First-principles data

At the sX-LDA level, ordered Sc0.5Ga0.5N (R-3m, No. 166) shows a calculated E_g of 2.38 eV.
According to HISS, a neutral Ni antisite on the Cu site in PtNiCu2 (I4/mmm, No. 139) (32-atom simulation cell) has a spin polarization P close to the Fermi level of -10.81 % and a largest local magnetic moment (spin contribution) of 1.336 μ_B.
At the PBEsol level, RaMnSbF (P4/nmm) (remark: not the ground state) shows a unit cell dimension a of 4.498 Å, a cell parameter along the c axis of 9.678 Å, a D_calc of 7.153 g/cm3, an average nearest-neighbor distance of 2.688 Å and a minimum nearest-neighbour distance of 2.666 Å.
At the HSE06+D3(BJ) level, a sheet of ordered Sb2Se0.5Te2.5 (P2/m, No. 10) (1 ML) shows a calculated smallest valence-to-conduction band gap at the same k-point of 1.193 eV.